G0W0@ωB97X-D3(BJ)//ωB97X-D3(BJ) predicts that gaseous TiCl2(OH)2 (name: dichlorodihydroxotitanium) (remark: not checked against measurements) has a binding energy of occupied level 7, counted from the highest, with levels of like energy grouped of 13.2 eV, a binding energy of occupied level 8, counted from the highest, with levels of like energy grouped of 13.5 eV, a binding energy of occupied level 9, counted from the highest, with levels of like energy grouped of 13.8 eV, a binding energy of occupied level 10, counted from the highest, with levels of like energy grouped of 17.8 eV, a binding energy of occupied level 11, counted from the highest, with levels of like energy grouped of 24.2 eV and a binding energy of occupied level 12, counted from the highest, with levels of like energy grouped of 31.2 eV.
G0W0@ωB97X-D3(BJ)//ωB97X-D3(BJ) gives gaseous WO2(NMe2)2 (name: bis(dimethylamido)dioxotungsten) (remark: not checked against measurements) a binding energy of occupied level 7, counted from the highest, with levels of like energy grouped of 12.5 eV, a binding energy of occupied level 8, counted from the highest, with levels of like energy grouped of 12.8 eV, a binding energy of occupied level 9, counted from the highest, with levels of like energy grouped of 13.1 eV, a binding energy of occupied level 10, counted from the highest, with levels of like energy grouped of 13.6 eV, a binding energy of occupied level 11, counted from the highest, with levels of like energy grouped of 13.6 eV and a binding energy of occupied level 12, counted from the highest, with levels of like energy grouped of 14.4 eV.